Computed values

Formula	Space group	Case	Method	Remark	Result	lab value
Ca1 Cu1 Te3 Y1(100) surface	No. 11	CuTe-terminated, with Ca beneath, from the bulk band edges	r²SCAN+rVV10	-	ionization potential 5.87 eV	-
Ca3 Hf1 N6 Zr2	No. 12	Nb dopant on a Hf site	HSE06	-	(0/+) charge transition level above the VBM 1.41 eV; (0/+) charge transition level below the CBM 0.00 eV	-
C10H12CdN4O4(101) surface	No. 2	terminated by OH (out of C2O2N2H4), with C (out of CH), C and H beneath, from the bulk band edges	HSE06	-	electron affinity 1.95 eV	-
chalcopyrite InGaP2	No. 122	-	r²SCAN	-	calculated smallest valence-to-conduction band separation at the same k-point 1.60 eV	Ga0.5In0.5P (alloy, F-43m): band gap 1.9 eV (298 K, direct, random alloy (disordered Ga/In))
Ba6 S1 Se3 Te2(11-2) surface	No. 12	Ba6 S1 Se3 Te2-terminated, with Ba6 S1 Se3 Te2 beneath, from the bulk band edges	HSE06	-	ionization potential 4.71 eV	-
Ge	-	Ge vacancy neighboring O in an interstitial position	HSE06	-	(−/0) charge transition level above the VBM 0.30 eV; (−/0) charge transition level below the CBM 0.45 eV; (2−/−) charge transition level above the VBM 0.58 eV; (2−/−) charge transition level below the CBM 0.17 eV	-
P2 Pd3 S8	No. 164	F dopant on a S site, Wyckoff position 2d (1/3, 2/3, 0.6)	DD-RSH-CAM	-	(0/+) charge transition level above the VBM 2.16 eV; (0/+) charge transition level below the CBM 1.10 eV; (−/0) charge transition level above the VBM 2.72 eV; (−/0) charge transition level below the CBM 0.53 eV	-
LiLa2SbO6	P21/c	(010) surface, ending in O over O and La, from the bulk band edges	HSE06	-	ionization potential 7.26 eV	-
Os1 Sb1 Se1	No. 14	F dopant on a Se site	HSE06	-	(−/+) charge transition level above the VBM 0.77 eV; (−/+) charge transition level below the CBM 1.02 eV	-
Mn1 O2 Rb1(100) surface	No. 2	Rb-terminated, with Rb and Rb beneath, from the bulk band edges	HSE06	-	ionization potential 3.09 eV	-
Ba2 Nd1 O6 Sb1	No. 148	W dopant on a Sb site	r²SCAN with HSE06 band edges	further charges may be stable	0–0 transition energy for hole capture starting from charge state 0 4.11 eV; lattice relaxation energy for hole capture by the 0 charge state 0.88 eV; ⟨ħω⟩ (h⁺ capture, initial q = 0) 87 meV; lower limit on the Huang–Rhys factor for hole capture by a center of charge 0 10.1; classical barrier height Eb for nonradiative h⁺ capture at q = 0 2.98 eV; emission peak energy for radiative hole capture in charge state 0 3.24 eV	-
Se1 Te2 Zn3(010) surface	No. 9	Zn-terminated, with 2 Te beneath, from the bulk band edges	r²SCAN+rVV10	-	ionization potential 5.47 eV	-